Formula	Space group	Method	Result
Cl7K3Sb	Cm	r2SCAN+rVV10	hull distance 82 meV/atom; cohesive energy (E_coh) 3.00 eV/atom; ρ_calc 2.46 g/cm^3; spin-orbit-corrected formation energy per atom -1.657 eV/atom
Na4AgCl5	Immm	DFT-r2SCAN	mh* along b 0.54 mₑ; mh* (∥ a) 28 mₑ
Bi4PdPt3Sr2	P-4m2	DFT-HSE06	calculated Eg^SOC 0.00 eV
La3N4Nb2P2	I4/mmm	DFT-r2SCAN	ε2 at 0.5 eV excluding the intraband (Drude) term 1.9; ε2 at 0.75 eV excluding the intraband (Drude) term 2.2; ε2 at 1 eV excluding the intraband (Drude) term 2.8; ε2 at 1.25 eV excluding the intraband (Drude) term 4.8; ε2 at 1.5 eV excluding the intraband (Drude) term 5.1; ε2 at 2 eV excluding the intraband (Drude) term 10
SbTh	Pm-3m	r2SCAN+rVV10	centre of gravity of the occupied Sb 5p states with respect to the Fermi energy -2.54 eV
Ag2PbMgCl6	R3	DFT-HSE06	calculated band gap 4.41 eV
VCrIrAl	F-43m	DFT-r2SCAN	vanadium site moment -1.13 Bohr magnetons; chromium site moment 2.01 Bohr magnetons; iridium site moment 0.10 Bohr magnetons
AuCa2Pt	P2_1/m	DFT-r2SCAN	calculated Eg^SOC 0.00 eV